Measurements on unstrained C (diamond, Fd-3m) find a highest zone-centre phonon of 1331 cm⁻¹ (Raman). According to r²SCAN+rVV10, C [R-3m] (+2.4% [0001] uniaxial strain) (remark: doubtful: the k-mesh, or the interpolation on it, may be too coarse; without LO-TO splitting) has a highest optical phonon frequency at Γ of 1612 cm-1.

According to DFT (PBEsol), intermetallic MgScNi4 [F-43m] (remark: without LO-TO splitting) has a highest optical phonon frequency at Γ of 357 cm-1.

At the HSE06 hybrid DFT level, PtNi [R-3m] (on the lattice of CuNi) (remark: without LO-TO splitting) shows a highest optical phonon frequency at Γ of 291 cm-1.

At the r2SCAN meta-GGA level, InAl4P4Sb [R3m] (-3% uniaxial strain along [11-20]) (remark: without LO-TO splitting) shows a highest optical phonon frequency at Γ of 470 cm-1.

At the DFT (PBEsol) level, Ta2AgAl [I4/mmm] (remark: without LO-TO splitting) shows a highest optical phonon frequency at Γ of 297 cm-1.

According to r2SCAN meta-GGA, Cd2ThS4 (cadmium thorium sulfide) [Cmmm] (cell parameters taken from Ca2ThS4) (remark: without LO-TO splitting) has a highest optical phonon frequency at Γ of 279 cm-1.

According to MACE-MPA-0 (machine-learned potential), intermetallic ZnIr2Ga [Fm-3m] (cell parameters taken from ZnCo2Ga) (remark: without LO-TO splitting) has a highest optical phonon frequency at Γ of 295 cm-1.

At the DFT (PBEsol) level, Rb2MgSiO4 [I-42m] (remark: without LO-TO splitting) shows a highest optical phonon frequency at Γ of 849 cm-1.

According to r2SCAN meta-GGA, La6N4SO [C2/m] (remark: without LO-TO splitting) has a highest optical phonon frequency at Γ of 397 cm-1.

At the DFT (PBEsol) level, Ga5Al2SbAs6 [R3m] (+3% [11-20] uniaxial strain) (remark: without LO-TO splitting) shows a highest optical phonon frequency at Γ of 365 cm-1.

At the r2SCAN meta-GGA level, RbBaF3 [R3c] (remark: without LO-TO splitting) shows a highest optical phonon frequency at Γ of 360 cm-1.

At the PET-OMAD-S (machine-learned potential) level, Pb3ZnSTe3 [R3m] (remark: without LO-TO splitting) shows a highest optical phonon frequency at Γ of 186 cm-1.

According to r2SCAN meta-GGA, Cd4BeTe5 (cadmium beryllium telluride) [R3m] (remark: without LO-TO splitting) has a highest optical phonon frequency at Γ of 461 cm-1.

At the optB88-vdW level, YBiO2I2 [P4mm] (remark: without LO-TO splitting) shows a highest optical phonon frequency at Γ of 454 cm-1.

According to r2SCAN meta-GGA, RaP2O6 [P-31m] (remark: without LO-TO splitting) has a highest optical phonon frequency at Γ of 911 cm-1.

At the HSE06 hybrid DFT level, intermetallic Au2AgGa [I4/mmm] (cell parameters taken from Pt2AgGa) (remark: without LO-TO splitting) shows a highest optical phonon frequency at Γ of 205 cm-1.

At the DFT (PBEsol) level, Hg5Zn2S7 (mercury zinc sulfide) [I-4m2] (remark: without LO-TO splitting) shows a highest optical phonon frequency at Γ of 287 cm-1.

At the r2SCAN meta-GGA level, MgCd3STe3 [R3m] (remark: without LO-TO splitting) shows a highest optical phonon frequency at Γ of 283 cm-1.

According to GFN1-xTB (tight binding), Ga3AlAs3Sb [R3m] (+1.2% shear strain between [0001] and [1-100]) (remark: without LO-TO splitting) has a highest optical phonon frequency at Γ of 324 cm-1.

According to HSE12, In2Al2PAs3 [P-4m2] (+1% (110) biaxial strain) (remark: without LO-TO splitting) has a highest optical phonon frequency at Γ of 380 cm-1.

According to HSE06+D3(BJ), ZrSnPtS6 (zirconium tin platinum sulfide) [P3m1] ([1-100]–[0001] shear strain: +0.75%) (remark: without LO-TO splitting) has a highest optical phonon frequency at Γ of 384 cm-1.

According to r²SCAN+D4, Bi3O4Cl [P4/mmm] (cell parameters taken from Bi3O4Br) (remark: without LO-TO splitting) has a highest optical phonon frequency at Γ of 504 cm-1.

According to DFT (PBEsol), YAsO2S [P3m1] (remark: without LO-TO splitting) has a highest optical phonon frequency at Γ of 455 cm-1.

According to EAM (force field), intermetallic Cu2Al3 [P-3m1] ([11-20]–[0001] shear strain: +2.4%) (remark: without LO-TO splitting) has a highest optical phonon frequency at Γ of 407 cm-1.

At the r2SCAN meta-GGA level, Nb2Ti2GeSi [P4mm] (remark: without LO-TO splitting) shows a highest optical phonon frequency at Γ of 403 cm-1.

According to PET-OMAD-S (machine-learned potential), TiNH [F-43m] (cell parameters taken from ZrNH) (remark: without LO-TO splitting) has a highest optical phonon frequency at Γ of 883 cm-1.

At the DFT (PBEsol) level, VTiGe (vanadium titanium germanide) [P-62m] (remark: without LO-TO splitting) shows a highest optical phonon frequency at Γ of 365 cm-1.

At the PET-OMat-S (machine-learned potential) level, In4AsSb3 [Pmm2] (-1% (001) biaxial strain) (remark: without LO-TO splitting) shows a highest optical phonon frequency at Γ of 192 cm-1.

At the DFT (PBEsol) level, YPd2In [P63/mmc] (at 9 GPa) (remark: without LO-TO splitting) shows a highest optical phonon frequency at Γ of 207 cm-1.

According to MACE-MPA-0 (machine-learned potential), MgCdHgZnSe4 [Pm] (remark: without LO-TO splitting) has a highest optical phonon frequency at Γ of 260 cm-1.

According to MACE-MPA-0 (machine-learned potential), intermetallic BaPd2Sn [R-3m] (cell parameters taken from BaRh2Sn) (remark: without LO-TO splitting) has a highest optical phonon frequency at Γ of 173 cm-1.

At the DFT (PBEsol) level, Sr2Ru4Ge2AsP [Amm2] (+2% (100) biaxial strain) (remark: without LO-TO splitting) shows a highest optical phonon frequency at Γ of 378 cm-1.